Calculated properties

At the r²SCAN level, a thin (110)-oriented layer of ordered SrMg0.5Zn0.5 (film thickness ~14 Å, plane indexed on the ordered lattice, Ag replacing the outermost Zn atoms) shows a WF of 2.66 eV.